Calculated properties

r2SCAN meta-GGA predicts that NaPbF₃ [R3c] has a bandgap (r2SCAN, SOC not included) of 4.92 eV.